Computed values

Task: estimate the RPA@r2SCAN result for VMo₃ in No. 225.
Answer: mixing enthalpy (reference states: Mo and V, both in space group Im3̄m) -84.80 meV atom⁻¹